Calculated properties

compound, system, functional, remark, result
atomic F adlayer on Mo/N-terminated β-Mo₂N(001), slab cell with a surface area of 1.08 nm², r²SCAN+rVV10//rev-vdW-DF2, not checked against measurements; lies above a mixture of thinner and denser layers in rev-vdW-DF2, "mean formation energy per adsorbate (7.4 per nm², against F2(g)) -4.22 eV"
CH₃CN(ads) on CoSi₂(111) with Si termination, -, RPBE//rev-vdW-DF2, the same calculation in rev-vdW-DF2 missed its lab check, "adsorption energy (negative if bound) -0.40 eV; formation energy (against CH4(g), NH3(g) and H2(g)) 3.09 eV"
adsorbate-free β-Si₃N₄(101̄0), "C atom (in CH3Al; bonded to 3 H and Al) of reacted AlMe2Cl (split into CH3Al (on N), CH3 (on Si) and Cl (on Si)), areal coverage of 0.76 per square nanometer", r²SCAN ΔSCF on r²SCAN+rVV10 geometries, "its lab check passed, but had no case like this; other products may be lower", "core-level C 1s binding energy (from the vacuum level of the adsorbate-free surface, calibrated to one measured line) 289.58 eV"
first reaction intermediate formed when HF breaks the Si-O bond of Si(OSiH₃)F₂-OSiH₃ (a model cluster for SiO₂) in water, "4 further explicit waters, etchant at 1 mol/L, associative path; at this point: adduct", ωB97M-V/SMD//B3LYP-D4, -, Si-O Wiberg bond order (bond to the leaving group) 0.66; intrinsic atomic orbital charge on the central Si 1.99 e; intrinsic atomic orbital charge on the leaving O -1.00 e